DFT results

| Formula | System | Functional | Remark | Result |
|---|---|---|---|---|
| hydroxylated (1̄11) face of monoclinic-phase HfO₂ bearing 2.3 terminal and 2.3 bridging OH groups per square nanometer | surface Hf atom (bonded to 6 O, and to Xe of the adsorbate; 1.9 Å below the adsorbate-free surface's top heavy atom) beside reacted XeF2 (split into Xe (on Hf) and 2 × F (on Hf)), coverage 0.76 per nm² | PBEsol ΔSCF on r2SCAN+rVV10 geometries | its lab check passed, but had no case like this; its calibration, in a metal, may not carry over; other products may be lower; less sure for a transition metal in a compound | Hf 4f7/2 core-level binding energy (CLBE, from the surface's pre-adsorption vacuum level, aligned to one measured peak) 21.04 eV |
| (101)-oriented α-cristobalite SiO₂ with surface concentrations of 2.4 × 10¹⁴ OSi(CH3)3/cm² and 2.4 × 10¹⁴ OH/cm² | Hf atom (in Cl3Hf; bonded to 3 Cl, and to O of the surface) of the adsorbed product of the step O-H* + HfCl4 → O-HfCl3* + HCl, coverage 0.61 per nm² | r2SCAN ΔSCF on r2SCAN+rVV10 geometries | its lab check passed, but had no case like this; one of several forms of this termination; its calibration, in a metal, may not carry over; the product may have lower forms; less sure for a transition metal in a compound | Hf 4f7/2 core-level binding energy (CLBE, from the surface's pre-adsorption vacuum level, aligned to one measured peak) 22.76 eV |
| Mo(110)-(2×1) with 0.5 ML of O in threefold hollow sites | Hf atom (in Cl3Hf; bonded to 3 Cl, and to 2 O and Mo of the surface) of the adsorbed product of the step HfCl4 → HfCl3* + Cl*, coverage 0.89 per nm² | RPBE ΔSCF on r2SCAN+rVV10 geometries | its lab check passed, but had no case like this; its calibration, in a metal, may not carry over; the product may have lower forms; less sure for a transition metal in a compound | Hf 4f7/2 core-level binding energy (CLBE, Fermi-level reference, aligned to one measured peak) 16.12 eV |
| bare Si(100), with buckled dimers (p(2×2)) | Hf atom (in C9H24HfN3; bonded to 3 N, and to Si of the surface) of the adsorbed product of the step Hf(NEtMe)4 → Hf(NEtMe)3* + NEtMe*, coverage 0.85 per nm² | PBEsol ΔSCF on r2SCAN+rVV10 geometries | its lab check passed, but had no case like this; its calibration, in a metal, may not carry over; the product may have lower forms; less sure, as electrons probably drifted into a level that the hole pulls down; less sure for a transition metal in a compound | Hf 4f7/2 core-level binding energy (CLBE, from the surface's pre-adsorption vacuum level, aligned to one measured peak) 20.51 eV |
| bare MgO(100) | Hf atom (bonded to 4 N, and to O of the surface) of intact adsorbed Hf(NMe2)4, coverage 0.71 per nm² | HSE06 ΔSCF on r2SCAN+rVV10 geometries | its lab check passed, but had no case like this; its calibration, in a metal, may not carry over; less sure for a transition metal in a compound | Hf 4f7/2 core-level binding energy (CLBE, from the surface's pre-adsorption vacuum level, aligned to one measured peak) 20.05 eV |
| bare TiO₂ rutile (110) surface | Hf atom (in Cl3Hf; bonded to 3 Cl, and to 3 O of the surface) of the adsorbed product of the step HfCl4 → HfCl3* + Cl*, coverage 0.87 per nm² | HSE06 ΔSCF on r2SCAN+rVV10 geometries | its lab check passed, but had no case like this; its calibration, in a metal, may not carry over; the product may have lower forms; less sure for a transition metal in a compound | Hf 4f7/2 core-level binding energy (CLBE, from the surface's pre-adsorption vacuum level, aligned to one measured peak) 22.61 eV |
| clean (111) surface of copper | Hf atom (bonded to 3 N and 5 C) of intact adsorbed HfCp(NMe2)3, coverage 0.67 per nm² | r2SCAN ΔSCF on r2SCAN+rVV10 geometries | its lab check passed, but had no case like this; its calibration, in a metal, may not carry over; less sure for a transition metal in a compound | Hf 4f7/2 core-level binding energy (CLBE, Fermi-level reference, aligned to one measured peak) 16.20 eV |
| hydroxylated hexagonal La2O3(0001), with 10.0 OH per nm² | Hf atom (in C6H16HfN2; bonded to 2 N, and to 3 O of the surface) of the adsorbed product of the step O-H* + O-Hf(NEtMe)3* → (O)2Hf(NEtMe)2* + HNEtMe (earlier: Hf(NEtMe)4 binds at O-H and loses NEtMe as HNEtMe), coverage 0.83 per nm² | HSE06 ΔSCF on r2SCAN+rVV10 geometries | its lab check passed, but had no case like this; one of several forms of this termination; the surface is metastable, as it has a lower form; its calibration, in a metal, may not carry over; the product may have lower forms; a little less sure, as it converged slowly; less sure for a transition metal in a compound | Hf 4f7/2 core-level binding energy (CLBE, from the surface's pre-adsorption vacuum level, aligned to one measured peak) 18.45 eV |
| 4H-SiC(0001) surface whose top silicon atoms each carry one chemisorbed OH | Hf atom (bonded to 4 Br, and to 3 O of the surface) of intact adsorbed HfBr4, coverage 1.02 per nm² | HSE06 ΔSCF on r2SCAN+rVV10 geometries | its lab check passed, but had no case like this; an idealized termination; its calibration, in a metal, may not carry over; less sure for a transition metal in a compound | Hf 4f7/2 core-level binding energy (CLBE, from the surface's pre-adsorption vacuum level, aligned to one measured peak) 21.81 eV |
| hydroxylated α-Al₂O₃(0001) slab carrying 15.3 bridging OH groups per square nanometer of surface | Hf atom (bonded to 4 Br, and to 3 O of the surface) of intact adsorbed HfBr4, coverage 0.73 per nm² | PBEsol ΔSCF on r2SCAN+rVV10 geometries | its lab check passed, but had no case like this; its calibration, in a metal, may not carry over; less sure for a transition metal in a compound | Hf 4f7/2 core-level binding energy (CLBE, from the surface's pre-adsorption vacuum level, aligned to one measured peak) 20.91 eV |
| a-Ta₂O₅ (4.7 OH/nm²) | Hf atom (in Cl2HHfO; bonded to O and 2 Cl, and to 3 O of the surface) of the adsorbed product of the step O-HfCl3* + H2O → O-HfCl2(OH)* + HCl (earlier: HfCl4 binds at O-H and loses Cl as HCl), coverage 0.79 per nm² | r2SCAN ΔSCF on r2SCAN+rVV10 geometries | its lab check passed, but had no case like this; one small patch, and a learned potential made the glass; the surface is metastable, as it has a lower form; its calibration, in a metal, may not carry over; the product may have lower forms; less sure for a transition metal in a compound | Hf 4f7/2 core-level binding energy (CLBE, from the surface's pre-adsorption vacuum level, aligned to one measured peak) 21.70 eV |